{"compound": "PdNb2Se6", "space_group": "#12", "method": "r²SCAN", "electronic density of states near the Fermi level (within about 0.4 eV) [states/eV per atom]": 0.187}
{"compound": "Zr3PtNi2Zn3", "space_group": "#157", "system": "neutral antisite Zn on the Zr sublattice, 27-site supercell", "method": "PBEsol", "electronic density of states near the Fermi level (within about 0.4 eV) [states/eV per atom]": 0.674}
{"compound": "Pt3Au", "space_group": "P4/mmm", "system": "In substituting for Au, 12.5% In", "method": "LDA", "electronic density of states near the Fermi level (within about 0.4 eV) [states/eV per atom]": 1.216}
{"compound": "AuIn2", "space_group": "#225", "system": "substitutional Hf on the In site, Hf doping level: 3.12%", "method": "OFR2", "remark": "doubtful", "electronic density of states near the Fermi level (within about 0.4 eV) [states/eV per atom]": 0.303}